First-principles data

Compound & Space group & System & Method & Remark & Specific surface energy [J/m^2] \\
\hline
Al$_2$ScSi$_2$ (10-11) & P-3m1, No. 164 & 9.3-Å-thick slab & SCAN+rVV10 & doubtful: it includes the strain energy of another functional's geometry & 1.03 \\
AlCuNi$_2$ (100) & I-4m2, No. 119 & 5.3-Å-thick slab & SevenNet-l3i5 (machine-learned potential) & - & 2.00 \\
WN2 & P6422 & (10-11) surface, 7.9 Å film & r²SCAN & - & 1.66 \\
double perovskite Ba$_2$NaO$_6$I (110) & - & 11.7-Å-thick slab & PBEsol+D3 & doubtful: it includes the strain energy of another functional's geometry & 1.09 \\
HfBe$_2$ (11-20) & P6/mmm, No. 191 & 5.7-Å-thick slab & MACE-MPA-0 (machine-learned potential) & - & 2.14 \\
ZrTa5C6 & Cmmm & (010) surface, 13.4 Å film & PET-MAD-S 1.6 (machine-learned potential) & - & 1.58 \\
CuPt$_2$Mo (110) & P4/mmm, No. 123 & 3.9-Å-thick slab & HSE06 & doubtful: it includes the strain energy of another functional's geometry & 2.31 \\
PdNi4 & C2/m & (100) surface, 10.8 Å film & PBEsol & - & 2.28 \\
Co$_3$MnB$_2$ (110) & Fmm2, No. 42 & 3.6-Å-thick slab & r²SCAN & - & 2.45 \\
Ru2O5 & C2/m & (100) surface, 7.7 Å film & WC & - & 0.79 \\
PtCoLa$_2$Ge$_4$ (110) & Amm2, No. 38 & 4.6-Å-thick slab & PET-OMat-S (machine-learned potential) & - & 1.07 \\
Ni$_4$IrSc$_5$ (110) & P4/mmm, No. 123 & 4.4-Å-thick slab & PBEsol & - & 1.45 \\
Mn2Fe3Pd3Ni2 & P4mm & (110) surface, 7.6 Å film & r²SCAN & not the ground state & 1.75 \\
InAu$_2$Lu$_2$ (100) & P4/mbm, No. 127 & 3.9-Å-thick slab & HSE06 & doubtful: it includes the strain energy of another functional's geometry & 1.23 \\
NbIr5Ga4 & P4/mmm & (110) surface, 4.2 Å film & r²SCAN & - & 2.11 \\
Ni$_7$W$_6$ (10-11) & R-3m, No. 166 & 8.0-Å-thick slab & SevenNet-0 (machine-learned potential) & - & 3.15 \\